First-principles data

* Sc2WC3 [Pbam]: r²SCAN volume-normalized absorption cross section of a small nanosphere in water (400–700 nm) 16 μm²/μm³, volume-normalized absorption cross section of a small nanosphere in water (700–1350 nm) 6.7 μm²/μm³
* RbCmCl$_4$ [P$\bar{1}$, No. 2]: r2SCAN+rVV10 atomic volume 28.9 Å³ per atom
* KCuZnS2 [Cmme]: r2SCAN shifted to the HSE06 gap index of refraction for a-polarized light (589 nm) 2.30, refractive index for 589 nm light polarised parallel to the b-axis 2.17, c-axis refractive index at 589 nm 2.27
* Rb$_2$K$_3$AtO$_6$ [C2/m, No. 12]: r2SCAN + SOC valence-band spin splitting 0.00 meV, VB spin-splitting coefficient α 0.00 eV Å, energy separation of the spin-split conduction bands 0.00 meV, spin-splitting parameter α of the conduction band 0.00 eV Å